Within DFT (PBEsol), thorium nitride chloride (P4/nmm, tetragonal) is found to have an E_f of -2.2 eV atom⁻¹.
ordered Ga0.5Al0.5As (Cm, monoclinic) was studied in DFT (PBE), where its electron effective mass equals 0.08 m₀.
Mg2SeSO2 (R3m, rhombohedral) (1 + 1 superlattice) was studied in DFT (r2SCAN), where its calculated band-gap energy equals 0.0 eV.
A nanosheet of hafnium(IV) selenide was studied in HSE06+D3(BJ)-ATM, where its calculated smallest direct gap equals 2.256 eV.
Sn2GeSiO8 (I-4) was studied in DFT (r2SCAN), where its electron effective mass equals 0.24 m₀.
Within DFT (PBEsol), SnTiLaNaO6 (P4/mmm, tetragonal) (2 + 2 superlattice) is found to have an E_f of -2.7 eV atom⁻¹.
Within DFT (PBE), a nanosheet of PbSb2Te4 (two layers, turned 180°, Te over Sb) (remark: doubtful) is found to have a VBM depth below vacuum of 4.8 eV.
A nanosheet of molybdenum(IV) selenide (two layers, turned 180°, Se over a hollow) was studied in hybrid DFT (HSE06), where its calculated smallest direct gap equals 2.098 eV.